r2SCAN run on Ag2Zn3Al2 [C2/m] finished: Fermi-level density of states = 0.28 per eV per atom
r2SCAN run on Au4ZnIn2Sn3 [P3m1] finished: Fermi-level density of states = 0.34 per eV per atom
r2SCAN run on La5Mg4In [P4/mmm] finished: Fermi-level density of states = 1.04 per eV per atom
r2SCAN+U run on Bi2MnPd3O8 [P-1] finished: Fermi-level density of states = 0.26 per eV per atom
r2SCAN+rVV10 run on SrCaRhGa [R3m] finished: Fermi-level density of states = 0.68 per eV per atom
r2SCAN+rVV10 run on Y4BiSb2As [P2/m] finished: Fermi-level density of states = 0.11 per eV per atom
r2SCAN run on Pt5Au3 [Cmmm] finished: Fermi-level density of states = 0.88 per eV per atom
r2SCAN run on NbZnGa [Amm2] finished: Fermi-level density of states = 0.23 per eV per atom
r2SCAN run on Rh2CrSb [I4/mmm] finished: Fermi-level density of states = 0.56 per eV per atom
r2SCAN run on WNi4Rh [C2/m] finished: Fermi-level density of states = 0.94 per eV per atom
r2SCAN run on Pd5PtSn4 [Immm] finished: Fermi-level density of states = 0.27 per eV per atom
r2SCAN run on Nb2Ni2Pd [P4/mbm] finished: Fermi-level density of states = 0.97 per eV per atom
r2SCAN run on Ca4Pd2PtAg [R-3m] finished: Fermi-level density of states = 0.23 per eV per atom
r2SCAN+rVV10 run on TaTe2 [P6_3/mmc] finished: Fermi-level density of states = 0.54 per eV per atom
r2SCAN run on YFe12B6 [R-3m] finished: Fermi-level density of states = 0.56 per eV per atom
r2SCAN run on CoIrSi [Pnma] finished: Fermi-level density of states = 0.47 per eV per atom
r2SCAN run on TaPd5 [Cmmm] finished: Fermi-level density of states = 0.47 per eV per atom
r2SCAN+rVV10 run on LaCmPo6 [Amm2] finished: Fermi-level density of states = 0.24 per eV per atom
r2SCAN run on La3Pd4Ga7 [C2/m] finished: Fermi-level density of states = 0.45 per eV per atom
r2SCAN run on Mg5CuAg6 [Immm] finished: Fermi-level density of states = 0.28 per eV per atom
r2SCAN+rVV10 run on BaAgTe2 [P4/nmm] finished: Fermi-level density of states = 0.12 per eV per atom
r2SCAN run on Sr2PdSi2 [C2/m] finished: Fermi-level density of states = 0.54 per eV per atom
r2SCAN run on MoCrFe4 [F-43m] finished: Fermi-level density of states = 0.56 per eV per atom
r2SCAN run on Sr2Pd5Ag5 [Pmmm] finished: Fermi-level density of states = 0.25 per eV per atom
r2SCAN run on Y8FeIn3 [P63mc] finished: Fermi-level density of states = 0.32 per eV per atom
r2SCAN run on Ba4Rh3C5 [C2/m] finished: Fermi-level density of states = 0.37 per eV per atom
r2SCAN run on TiTaAlC [P6_3mc] finished: Fermi-level density of states = 0.32 per eV per atom
r2SCAN run on Ru2ZnB [Cmcm] finished: Fermi-level density of states = 0.44 per eV per atom
r2SCAN run on Ni8P2S [C2/m] finished: Fermi-level density of states = 0.55 per eV per atom
r2SCAN run on U4Re7Si6 [Im-3m] finished: Fermi-level density of states = 0.51 per eV per atom
r2SCAN run on PrB2C2 [P4/mbm] finished: Fermi-level density of states = 0.19 per eV per atom
r2SCAN run on La2RhPd4Sb3 [P-4m2] finished: Fermi-level density of states = 0.69 per eV per atom